First-principles data

compound & space group & case & method & remark & volume change [%] \\
\hline
rhombohedral CH6BF4N3 & R3m & under an applied pressure of 4 GPa & HSE06+D3 & - & -14.27 \\
tetragonal Ag2CaSe4 & I4_1/a & under an applied pressure of 3 GPa & DFT-r2SCAN & - & -6.498 \\
rhombohedral F (elemental fluorine) & R-3m & under an applied pressure of 2 GPa & HSE06+D3 & doubtful: two programs disagree under rVV10 & -18.04 \\
tetragonal CoHg4Y5 & P4/mmm & under an applied pressure of 0.5 GPa & DFT-r2SCAN & - & -0.670 \\
tetragonal Co2CrGe & P4/mmm & under an applied pressure of 4 GPa & DFT-PBEsol & - & -1.689 \\
monoclinic C10H24N2NiO6 & C2 & under an applied pressure of 4 GPa & r²SCAN+rVV10 & doubtful: two programs disagree under rVV10 & -16.98 \\
rhombohedral F6PdZr & R-3 & under an applied pressure of 4.5 GPa & DFT-r2SCAN & - & -12.96 \\
tetragonal Ge2O7Pb2Zn & P-42_1m & under an applied pressure of 3 GPa & DFT-r2SCAN & - & -3.584 \\
rhombohedral AgI3 & R-3m & under an applied pressure of 1.5 GPa & DFT-r2SCAN & - & -6.548 \\
rhombohedral Cu2Rh7Sr3 & R-3m & under an applied pressure of 5 GPa & DFT-r2SCAN & - & -3.506 \\
rhombohedral Ga4In3P3Sb4 & R3m & under an applied pressure of 6 GPa & DFT-r2SCAN & - & -8.449 \\
hexagonal Ga2O6SiZn & P-6m2 & under an applied pressure of 8 GPa & r²SCAN+D3(BJ) & - & -5.426 \\
rhombohedral C3H12GaN & R3m & under an applied pressure of 8 GPa & HSE06+D3 & - & -27.35 \\
trigonal CHo2N2O2 & P-3m1 & under an applied pressure of 5 GPa & DFT-PBEsol & - & -3.600 \\
tetragonal Fe6Ni7Pt & P4/mmm & under an applied pressure of 3 GPa & DFT-r2SCAN & - & -1.427 \\
stannite Cu2HgS4Sn & - & under an applied pressure of 8 GPa & DFT-r2SCAN & - & -8.632 \\
rhombohedral Cd3HgSe8Zn4 & R3m & under an applied pressure of 1.5 GPa & DFT-r2SCAN & - & -2.501 \\
tetragonal Co9Ga2Zn & P4/mmm & under an applied pressure of 4 GPa & DFT-PBEsol & - & -1.817 \\
tetragonal AlKSe2 & I-42d & under an applied pressure of 8 GPa & DFT-HSE06 & - & -19.67 \\
Sn3Si2 & R-3m & at 0.5 GPa & DFT-r2SCAN & - & -0.859 \\
Ga3AlTeSe3 & P3m1 & at 1 GPa & HSE06+D3 & - & -4.120 \\
tetragonal Pb2SeTe3Zn2 & P-4m2 & under an applied pressure of 6 GPa & DFT-r2SCAN & - & -13.02 \\
tetragonal CoRuSc4 & I422 & under an applied pressure of 4 GPa & DFT-r2SCAN & - & -3.816 \\
Si6C5Sn & P3m1 & at 1 GPa & r²SCAN+rVV10 & - & -1.221 \\
rhombohedral Cr3Hf2N7Ti2 & R3m & under an applied pressure of 3 GPa & DFT-PBEsol & - & -1.056 \\
trigonal HfSe6Te2Zr3 & P3m1 & under an applied pressure of 1.5 GPa & r²SCAN+D3(BJ) & - & -4.275 \\
tetragonal Cl6IP & P-42_1m & under an applied pressure of 8 GPa & HSE06+D3 & - & -31.12 \\
rhombohedral CdHg2S5Zn2 & R3m & under an applied pressure of 8 GPa & DFT-HSE06 & - & -9.725 \\
InAl5As3P3 & P3m1 & at 1.5 GPa & DFT-HSE06 & - & -1.809 \\
scheelite-type calcium molybdenum oxide & I4_1/a & under an applied pressure of 6 GPa & DFT-HSE06 & - & -6.361 \\
trigonal Mo3Ru2V4 & P-3m1 & under an applied pressure of 2 GPa & DFT-r2SCAN & - & -0.756 \\
GeTiO3 & P4mm & at 12 GPa & DFT-HSE06 & - & -13.08 \\